PET-OMAD-S (machine-learned potential) gives MgCu2SiTe4 (No. 121) an elastic stiffness c44 of 25.45 GPa, a polycrystalline Poisson's ratio ν (Hill average) of 0.346, a vL (polycrystal) of 3.762 km s⁻¹, a polycrystalline transverse sound velocity of 1.824 km s⁻¹ and a θD^el of 202.6 K. MACE-MPA-0 (machine-learned potential) gives BaLaZr2O5 (P4/mmm) an elastic stiffness c44 of 40.47 GPa, a polycrystalline Poisson's ratio ν (Hill average) of 0.315, a vL (polycrystal) of 5.668 km s⁻¹, a polycrystalline transverse sound velocity of 2.946 km s⁻¹ and a θD^el of 391.4 K. Stillinger-Weber (force field) predicts that Cd2Zn5S4Se3 (No. 160) has an elastic stiffness c44 of 31.69 GPa, a polycrystalline Poisson's ratio ν (Hill average) of 0.299, a vL (polycrystal) of 4.963 km s⁻¹, a polycrystalline transverse sound velocity of 2.655 km s⁻¹ and a θD^el of 313.1 K. PET-OMat-S (machine-learned potential) gives BaPtZn (No. 194) an elastic stiffness c44 of 19.34 GPa, a polycrystalline Poisson's ratio ν (Hill average) of 0.360, a vL (polycrystal) of 2.936 km s⁻¹, a polycrystalline transverse sound velocity of 1.372 km s⁻¹ and a θD^el of 153.4 K. GGA-PBEsol predicts that ZnHfO3 (No. 148) has an elastic stiffness c44 of 26.64 GPa, a highest zone-center phonon frequency of the computed cell of 655.2 cm^-1, a polycrystalline Poisson's ratio ν (Hill average) of 0.391, a vL (polycrystal) of 5.118 km s⁻¹, a polycrystalline transverse sound velocity of 2.168 km s⁻¹ and a θD^el of 323.8 K. PET-MAD-S 1.6 (machine-learned potential) predicts that HgP2 (I4122) has an elastic stiffness c44 of 13.64 GPa and a polycrystalline Poisson's ratio ν (Hill average) of 0.316. HSE predicts that Sc3LiAl2 (No. 123) has an elastic stiffness c44 of 67.40 GPa, a polycrystalline Poisson's ratio ν (Hill average) of 0.207, a vL (polycrystal) of 6.393 km s⁻¹, a polycrystalline transverse sound velocity of 3.884 km s⁻¹ and a θD^el of 471.5 K. MACE-MPA-0 (machine-learned potential) gives NbZnIn2 (No. 123) an elastic stiffness c44 of 71.49 GPa, a polycrystalline Poisson's ratio ν (Hill average) of 0.301, a vL (polycrystal) of 4.376 km s⁻¹, a polycrystalline transverse sound velocity of 2.336 km s⁻¹ and a θD^el of 292.3 K.